{"formula": "tetragonal Cu2CdSiSe4 (103) surface", "sg": "I-42m", "case": "top layer Cu, then Se and, on the other side, top layer Se, then Si", "xc": "r²SCAN", "avg. surface energy γs [J/m²]": 0.44, "mean direction-averaged surface stress (tensile positive) [N/m]": 0.3}
{"formula": "trigonal KNaTeO3·3H2O (11-20) surface", "sg": "P31c", "case": "top layer H, then O (out of O3H), H, O (out of OH) and H, from the bulk band edges", "xc": "HSE", "ionisation energy [eV]": 6.23}
{"formula": "Sr3Al2N4", "sg": "Pnna", "case": "(010) surface, ending in half a plane of SrAl over N", "xc": "r²SCAN", "change in distance of the outermost Sr atoms from the slab midplane on relaxation [Å]": -0.19, "change in distance of the outermost Al atoms from the slab midplane on relaxation [Å]": -1.06}
{"formula": "cubic scandia", "sg": "Ia-3", "case": "Al_Sc-N_O complex", "xc": "HSE", "remark": "Al_Sc–N_O(+5) can rearrange into a lower defect; the host may rearrange around Al_Sc–N_O(+5)", "M_tot (q = +5) [μ_B]": 0}
{"formula": "mullite-type LaMn2O5 (100) surface", "case": "top layer LaO2, then MnO2, from the bulk band edges", "xc": "r²SCAN+U", "electron affinity (EA) [eV]": 3.37}
{"formula": "monoclinic BiGaTe", "sg": "Cm", "xc": "r²SCAN+rVV10", "calculated monolayer bandgap Eg [eV]": 1.48}
{"formula": "HTT La2NiO4 (103) surface", "case": "top layer half a layer of O, then O and La", "xc": "r²SCAN+U", "on-site magnetic moment μ of the outermost Ni atoms [μ_B]": 1.54}
{"formula": "monoclinic W17O47", "sg": "P2/m", "xc": "r²SCAN", "ΔEf [eV per atom]": -2.31}